Simulation summary

When Cu$_2$Se$_3$Si [P2$_1$/c, monoclinic] (-1.5% biaxial strain in the (001) plane) is calculated with PET-MAD-S 1.6 (machine-learned potential), the average volume per atom is 20.5 Å³ per atom.

When Zr3Ni2Si3Ge [Cm] is calculated with PET-OMat-S (machine-learned potential), the compression modulus is 147 GPa.

When CoNi4Fe3 [I4/mmm] (on the lattice of CoPt4Fe3) is calculated with r2SCAN, the calculated E$_{gap}$ is 0.00 eV.

When Si3As4 [P-43m] is calculated with SCAN, the ΔH$_f$ is -0.03 eV atom⁻¹.